* ScVSi2 (Pmn21), (1 0 0) slab, 7.2 Å film: PBE γ_surf 1.68 J/m²
* WGeSi (Cmcm), (0 0 1) slab, 11.6 Å film: MACE-MPA-0 (machine-learned potential) γ_surf 1.48 J/m²
* Mo2Fe (Fmmm), (0 0 1) slab, 12.9 Å film: EAM (force field) γ_surf 2.41 J/m²
* brookite TiO2 (Pbca), (0 1 0) slab, 13.8 Å film: SevenNet-0 (machine-learned potential) γ_surf 0.76 J/m²; vs measured: TiO2 (brookite, Pbca): mean surface energy 1 J/m² (calorimetry)
* CoCu (P63/mmc), (10-10) slab, 6.4 Å film: PBEsol γ_surf 2.06 J/m²
* ordered W0.5Mo0.5Ge0.5Si1.5 (Amm2), (0 1 0) slab, 4.6 Å film: r2SCAN γ_surf 2.10 J/m²
* In3GaAlAs5 (R3m), (11-20) surface, 6.3 Å film: PBEsol γ_surf 0.62 J/m²
* Nb2AlC MAX phase (P63/mmc), (11-20) slab, 4.6 Å film: PET-OMAD-S (machine-learned potential) γ_surf 2.67 J/m²